Hf_i in amorphous TaN (relaxed from the largest voids, mean over sites) was studied in r2SCAN meta-GGA (remark: a learned potential made the glass), where its atoms-in-molecules (AIM) charge on Hf at the saddle of the easiest diffusion jump equals 1.92 e, its Hf Bader volume in the transition state for the lowest-barrier migration hop equals 12.8 Å3, its atomic magnetic moment of Hf at the saddle of the minimum-barrier hop equals 0.0 Bohr magnetons and its d_min(Hf–X), X = any atom, at the lowest-energy-barrier saddle point equals 2.04 angstrom.

An In atom (bonded to 5 O; 3.61 Å from the defect) at interstitial H (charge -1; as a hydroxyl; nearest metals Zn at 2.5 Å, In at 2.5 Å, In at 2.6 Å, Zn at 2.6 Å and In at 3.6 Å) in amorphous InGaZnO4 of low density (5.24 g/cm³) was studied in LAK on r²SCAN geometries (remark: such values missed their lab check, which had only other elements; a learned potential made the glass; metals trap two of the electrons, and in HSE06 such forms are almost never as stable as charge +1; includes a lasting rearrangement of the glass), where its ¹¹⁵In NMR quadrupolar coupling parameter C_Q equals -367 MHz.

Within ωB97M-V//ωB97X-D3(BJ), the gas-phase dissociative ionization e⁻ + HNO3 → HONO + O⁺ + 2 e⁻ (parent molecule: nitric acid) (remark: unsure, as CCSD(T) disagrees) is found to have a minimum energy thermochemically required for the reaction at 0 K of 16.93 eV.

Within HSE06 on r²SCAN geometries, an O atom (bonded to 3 Ga; 3.01 Å from the defect) at an O vacancy holding one H (charge -1; as H on metal; the missing O was bonded to 3 Ga; nearest metals Ga at 1.3 Å, Ga at 1.8 Å, Ga at 2.5 Å, Ga at 3.0 Å and Ga at 3.1 Å) in Ga₂O₃ in the amorphous phase (remark: such values missed their lab check; a learned potential made the glass; metals trap two of the electrons, and in HSE06 such forms are almost never as stable as charge +1) is found to have a ¹⁷O quadrupolar coupling constant C_Q of 5.81 MHz.